DFT results

compound & symmetry & functional & result & expt. \\
\hline
InTe & Fm-3m & PET-OMAD-S (machine-learned potential) & shear modulus (Hill average) 17.02 GPa; Young's modulus (Hill average) 45.39 GPa; elastic constant C11 77.66 GPa; elastic constant C12 29.17 GPa; elastic constant C44 13.39 GPa; Poisson's ratio (Hill average) 0.333 & - \\
Zn4Se3O & P-43m & PET-OMAD-S (machine-learned potential) & shear modulus (Hill average) 31.13 GPa; Young's modulus (Hill average) 82.40 GPa; highest zone-centre vibration of the computed cell 364.5 cm⁻¹; energy of mixing from ZnSe and ZnO in the F-43m structure 97.87 meV/atom; Poisson's ratio (Hill average) 0.323; longitudinal speed of sound in a polycrystal 4.637 km/s & - \\
F$_6$KMg$_2$Rb & No. 225 & DFT (PBE) & shear modulus (Hill average) 42.06 GPa; Young's modulus (Hill average) 103.9 GPa; highest zone-centre vibration of the computed cell 453.2 cm⁻¹; Poisson's ratio (Hill average) 0.236; longitudinal speed of sound in a polycrystal 5.912 km/s; transverse speed of sound in a polycrystal 3.477 km/s & - \\
B2 RhSc & - & DFT (PBEsol) & shear modulus (Hill average) 58.86 GPa; Young's modulus (Hill average) 156.7 GPa; elastic constant C11 229.1 GPa; elastic constant C12 116.8 GPa; elastic constant C44 60.75 GPa; Poisson's ratio (Hill average) 0.331 & - \\
AlBN2 & Cm & rev-vdW-DF2 & shear modulus (Hill average) 95.46 GPa; Young's modulus (Hill average) 249.4 GPa; Poisson's ratio (Hill average) 0.307; longitudinal speed of sound in a polycrystal 10.68 km/s; transverse speed of sound in a polycrystal 5.638 km/s & - \\
Al$_3$CoNiRu & No. 99 & PET-OMAD-S (machine-learned potential) & shear modulus (Hill average) 96.09 GPa; Young's modulus (Hill average) 244.4 GPa; elastic constant C11 254.9 GPa; elastic constant C12 154.9 GPa; elastic constant C13 119.1 GPa; elastic constant C33 310.8 GPa & - \\
zinc-blende aluminum arsenide & - & DFT (PBEsol) & shear modulus (Hill average) 39.82 GPa; Young's modulus (Hill average) 100.9 GPa; elastic constant C11 107.8 GPa; elastic constant C12 54.16 GPa; elastic constant C44 51.94 GPa & shear modulus = 42.4 GPa, Young's modulus = 116 GPa, C11 = 120 GPa, C12 = 57.2 GPa (zinc blende, 300 K), C44 = 59.9 GPa (zinc blende, 77 K) \\
AsBa$_2$Bi$_3$Mg$_4$ & No. 8 & PET-OMAD-S (machine-learned potential) & shear modulus (Hill average) 21.62 GPa; Young's modulus (Hill average) 53.93 GPa; highest zone-centre vibration of the computed cell 250.8 cm⁻¹; energy of mixing from BaMg2Bi2 and BaMg2As2 in the P-3m1 structure 17.73 meV/atom; Poisson's ratio (Hill average) 0.247; longitudinal speed of sound in a polycrystal 3.379 km/s & - \\